Calculated properties

Mg-doped GaP (1.5×10¹³ cm⁻³) under +0.5% strain was studied in effective-mass theory with HSE06 parameters and dopant level, in ionisation statistics, where its T_freeze-out equals 52.6 K.

Zn-doped GaAs (2×10¹³ cm⁻³) under +0.55% strain was studied in effective-mass theory with HSE06 parameters and dopant level, in ionisation statistics, where its T_freeze-out equals 31.5 K.

Within effective-mass theory with HSE06 parameters and dopant level, in ionisation statistics, Mg-doped InP (2.3×10¹³ cm⁻³) under +0.6% strain is found to have a T_freeze-out of 40.6 K.

Within effective-mass theory with HSE06 parameters and dopant level, in ionisation statistics, −0.4%-strained Si with [As] = 3 × 10¹⁴ cm⁻³ is found to have a T_freeze-out of 53.6 K.

Within effective-mass theory with HSE06 parameters and dopant level, in ionisation statistics, +0.3%-strained Si:Ga with a doping concentration of 1×10¹⁷ cm⁻³ is found to have a T_freeze-out of 169 K.

InP doped with zinc to a concentration of 9×10¹⁴ cm⁻³ at a strain of +0.53% was studied in effective-mass theory with HSE06 parameters and dopant level, in ionisation statistics, where its T_freeze-out equals 69.2 K.

C-doped GaP (4×10¹³ cm⁻³) under +0.5% strain was studied in effective-mass theory with HSE06 parameters and dopant level, in ionisation statistics, where its T_freeze-out equals 59.2 K.

GaAs doped with cadmium to a concentration of 1.3×10¹⁴ cm⁻³ at a strain of +0.315% was studied in effective-mass theory with HSE06 parameters and dopant level, in ionisation statistics, where its T_freeze-out equals 44.4 K.